Computed values

Compound  Space group  Case  Functional  Remark  Result
SrZnSn<sub>2</sub>(010) slab  #11  d<sub>slab</sub> = 6.8 Å  GGA-PBEsol  -  workfunction 4.01 eV
L21 TiCu<sub>2</sub>Al  -  Co<sub>Al</sub>, 1/8 substitution  r²SCAN  -  density of electronic states g(E) within roughly 0.4 eV on either side of the Fermi level 0.406 states/eV per atom; spin polarisation near the Fermi level -5.52 %; maximum local spin moment 1.990 μB
Mg2In4AlZnSn4  I222  -  PET-MAD-S 1.6 (machine-learned potential)  -  maximum zone-centre phonon frequency ω<sub>max</sub> of the modelled cell 232.6 cm⁻¹; energy relative to the composition-weighted average of MgIn<sub>2</sub>ZnSn<sub>2</sub> and MgIn<sub>2</sub>AlSn<sub>2</sub> in their Ibam forms -0.330 meV/atom
ScRhNiSi<sub>3</sub>  #12  Sn<sub>Si</sub> (3-fold site), 1/24 substitution  HSE12s  -  density of electronic states g(E) within roughly 0.4 eV on either side of the Fermi level 0.289 states/eV per atom
ScCoC<sub>2</sub>  -  (100) surface slab, t ≈ 12 Å, outermost Co atoms replaced with Fe  r²SCAN  doubtful  density of electronic states g(E) within roughly 0.2 eV on either side of the Fermi level 0.300 states/eV per atom; spin polarisation near the Fermi level -18.29 %; maximum local spin moment 2.587 μB
NiCr<sub>2</sub>S<sub>4</sub>  #227  neutral Ni<sub>i</sub>, 28-atom supercell  GGA-PBEsol  doubtful  largest displacement of a host atom 0.372 angstrom
Ca<sub>2</sub>N<sub>2</sub>I(010) slab  #15  d<sub>slab</sub> = 8.1 Å  HSE  doubtful: this k-mesh is coarse for a metal  electron affinity (EA) 1.90 eV
HgP<sub>2</sub>(100) slab  #33  d<sub>slab</sub> = 19.6 Å  HISS  -  valence band maximum below the vacuum level 5.34 eV